HfF4(100) with one added HfF4 unit, reaction Hf(HCOO)3* + F* → HfF(HCOO)3(g) at the added Hf atom (originally bonded to 6 F), 1.52 nm² cell; HSE06-D3(BJ)//r²SCAN+rVV10 (remark: not checked against measurements); etch product desorption energy: 3.43 eV
oxygen atom occupying an interstitial hole at the Σ3 (112)[1-10] symmetric tilt CSL boundary in CsCl-structure NiAl, one solute atom per 0.80 nm²; RPBE (remark: not checked against measurements); ΔW_sep per solute atom (Rice-Wang), as-cleaved solute site, negative for embrittlement: -1.81 eV
interstitial H in amorphous Sn-Zn oxide (Sn:Zn = 1:2), mean over O sites bonded to 3 Sn; r2SCAN (remark: a learned potential made the glass; not checked against measurements); energy referenced to the average over O sites, charge +1: 0.29 eV
reaction Ir(cod)(Cp)* + H* → Ir(cod)* + CpH* on Ir(100), cod: 1,5-cyclooctadiene; harmonic transition-state theory on r²SCAN+rVV10//rev-vdW-DF2 (remark: the same calculation in rev-vdW-DF2 missed its lab check on barriers; the path may rise further; only an estimate, as no saddle converged); log10 of the site-normalized forward rate constant in s⁻¹ at unit coverages, 200 °C: 8.0; log10 of the site-normalized forward rate constant in s⁻¹ at unit coverages, 300 °C: 8.7; log10 of the site-normalized forward rate constant in s⁻¹ at unit coverages, 400 °C: 9.3; log10 of the backward rate constant in site⁻¹ s⁻¹ at 300 °C and unit coverages: -18.5